First-principles data

According to HSE, Cu2CdGe3S8 (space group P1) has a calculated least direct gap of 1.91 eV and a calculated band gap with spin-orbit coupling of 1.91 eV.